{"compound": "CuPN₂", "space_group": "I4̄2d, no. 122", "system": "Pd substituting for Cu (Pd_Cu), 1 out of 16", "method": "DFT (r2SCAN)", "total spin magnetic moment of the cell [μB]": 1, "highest spin magnetic moment among all atomic sites [μB]": 0.580}
{"compound": "YCuSTe", "space_group": "P21/c", "system": "(010) surface, 3.7 Å film", "method": "SevenNet-0+D3(BJ) (machine-learned potential)", "E_surf [J m-2]": 0.82}
{"compound": "Ca₂IrRhO₆", "space_group": "C2/m, no. 12", "method": "DFT (r2SCAN)", "remark": "doubtful", "density of electronic states g(E) within roughly 0.4 eV on either side of the Fermi level [states/eV per atom]": 0.555, "highest spin magnetic moment among all atomic sites [μB]": 0.003, "mixing energy relative to CaIrO₃ and CaRhO₃ in the Cmcm structure [meV per atom]": 0.353, "spin polarisation in the vicinity of the Fermi level [%]": -35.20}
{"compound": "Pt₃Ni", "space_group": "P6̄m2, no. 187", "system": "neutral Pt vacancy (V_Pt) (next to 3 Ni and 9 Pt), 36-atom host supercell", "method": "hybrid DFT (HSE06)", "remark": "doubtful", "total spin magnetic moment of the cell [μB]": 16.11}
{"compound": "Zr₄CoGa", "space_group": "P4/mcc, no. 124", "system": "neutral Zr-on-Ga antisite (Zr_Ga), 24-atom host supercell", "method": "r2SCAN+rVV10", "density of electronic states g(E) within roughly 0.4 eV on either side of the Fermi level [states/eV per atom]": 1.119}
{"compound": "Ti₅V₃C₄", "space_group": "Cm, no. 8", "method": "hybrid DFT (HSE06)", "density of electronic states g(E) within roughly 0.4 eV on either side of the Fermi level [states/eV per atom]": 0.489}
{"compound": "UO2F2", "space_group": "R-3m", "system": "sheet, 1 layer", "method": "rVV10", "harmonic mean of the directional hole effective masses [m_0]": 4.846}
{"compound": "(110) Sc₅FeZn₄ surface", "space_group": "P4/mmm, no. 123", "system": "film thickness 6.8 Å", "method": "HSE12", "remark": "doubtful", "work function φ [eV]": 3.92}
{"compound": "MgSeO₃", "space_group": "Pnma, no. 62", "method": "hybrid DFT (HSE06)", "calculated largest spacing between adjacent energy levels near the Fermi level [eV]": 5.569, "calculated energy gap between occupied and unoccupied states [eV]": 5.569}
{"compound": "(001) AmI₂ surface", "space_group": "P2₁/c, no. 14", "system": "film thickness 15.2 Å", "method": "DFT (PBEsol)", "electron affinity (EA) [eV]": 2.81}
{"compound": "(010) BaN₆ surface", "space_group": "P2₁/m, no. 11", "system": "film thickness 10.8 Å", "method": "DFT (r2SCAN)", "electron affinity (EA) [eV]": 1.21}
{"compound": "(100) La₅SnTe₄ surface", "space_group": "I4/m, no. 87", "system": "film thickness 10.2 Å", "method": "DFT (r2SCAN)", "work function φ [eV]": 2.79}
{"compound": "BaIrGaO6", "space_group": "P312", "system": "(11-20) surface, 10.4 Å film", "method": "DFT (PBEsol)", "remark": "doubtful: the gap is so narrow that the bands may be crossed or inverted", "calculated band gap Eg [eV]": 0.03}
{"compound": "WMo₂Al₈", "space_group": "C2/m, no. 12", "system": "Hg substituting for Al (Hg_Al) (next to 8 Al, 3 Mo and 1 W), 1 out of 24", "method": "hybrid DFT (HSE06)", "density of electronic states g(E) within roughly 0.4 eV on either side of the Fermi level [states/eV per atom]": 0.191}
{"compound": "Ta3Nb5C4N4", "space_group": "Cm", "system": "O substituting for N (site 4 of 4), 1 in 12", "method": "hybrid DFT (HSE06)", "substitution energy [eV]": -1.39}
{"compound": "Nb₃WCN₃", "space_group": "P3m1, no. 156", "method": "MACE-MPA-0 (machine-learned potential)", "V/N [Å^3/atom]": 10.8}